First-principles data

At the detailed balance with unit sticking on r²SCAN+rVV10//rev-vdW-DF2 level, Hacac adsorbed on Al/Cu-terminated η2-CuAl(001) (axes b < c < a) (Hacac: acetylacetone (enol)) (remark: the same calculation in rev-vdW-DF2 missed its lab check on binding energies) shows a log₁₀ of the desorption rate coefficient in s⁻¹ at 200 °C of -7.3, a log₁₀ of the desorption rate coefficient in s⁻¹ at 300 °C of -2.6 and a log₁₀ of the desorption rate coefficient in s⁻¹ at 400 °C of 0.6.